trigonal Au$_{3}$Cu$_{3}$InSn$_{5}$ in P3m1, No. 156 by MACE-MPA-0 (machine-learned potential) (remark: without LO-TO splitting) -> highest Γ-point phonon frequency 208 cm^-1
rhombohedral CGe$_{3}$Ru$_{4}$ in R3, No. 146, uniaxially strained by +1% along [0001] by DFT-PBE -> lattice parameter a 7.054 Å, lattice parameter c 7.786 Å, ρ$_{calc}$ 9.415 g cm⁻³, mean distance to the closest neighbouring atom 2.196 Å, minimum first-shell distance around C 2.049 Å, maximum first-shell C–neighbour separation r$_{max}$ 2.136 Å